{"formula": "amorphous InGaZnO₄ with a low mass density of 5.24 g cm⁻³", "case": "O atom (bonded to 2 In and 1 Ga at 1.81 to 2.12 Å), melt-quench model no. 8, without defects", "xc": "LAK on r²SCAN geometries", "remark": "such values missed their lab check; a learned potential made the glass", "¹⁷O C_Q [MHz]": 5.19}